Calculated properties

| formula | space group | case | method | remark | result |
|---|---|---|---|---|---|
| Cs2SiH6 | Fm-3m | - | PBEsol | - | softest optical mode frequency at q = 0 (negative if unstable) 72.00 cm^-1; mean clamped-ion dielectric constant 3.339; zero-frequency electronic refractive index (directional average) 1.827; extraordinary minus ordinary refractive index 0.000 |
| Ba2HfGeO6 | P4/mmm | - | optB86b-vdW | - | heat of formation -3.04 eV atom⁻¹ |
| Ru3Ni2Al5 | P2/m | - | r2SCAN | - | N(E) within ~0.2 eV of EF 0.214 states/eV per atom |
| CaAu4In2Sn | R-3m | - | PET-OMat-S (machine-learned potential) | - | atomic volume 22.1 Å^3/atom |
| Hg3ZnSe2Te2 | R3m | - | PET-OMat-S (machine-learned potential) | - | heat of formation -0.24 eV atom⁻¹ |
| RaPdCl6 | R-3m | - | BEEF-vdW | without LO-TO splitting | highest Γ-point phonon frequency 288 cm^-1 |
| FePt2Ga | I4/mmm | +2% uniaxial strain along [001] | PBEsol | doubtful: differences from other cells or methods may come from unequal k-meshes, smearings or other settings | magnetocrystalline anisotropy energy (positive for an easy axis) -0.612 meV per atom; Ku -6.996 MJ/m³ |
| LaPt3 | Pm-3m | - | rVV10+U+SOC | - | N(E) within ~0.2 eV of EF 0.626 states/eV per atom |